{"compound": "gas-phase insertion WH2Cp2 + SiCl2 → WH(SiHCl2)Cp2", "method": "ωB97X-D3(BJ)", "reacting W-H bond length in reactant 1 [Å]": 1.70, "W-H Mayer BO (reacting bond, reactant 1)": 0.90, "q_Hirshfeld(W) in the first reactant [e]": 0.17}